Crystal  Symmetry  System  Method  Remark  Conduction band minimum below the vacuum level [eV]
(11-20)-oriented Zn2PI surface  P3m1, #156  8.1 Å slab  PBE0@PBE  -  2.76
ordered In0.5Ga0.5Se  R3m, #160  nanosheet, 1 monolayer  PBE+D3  doubtful  4.41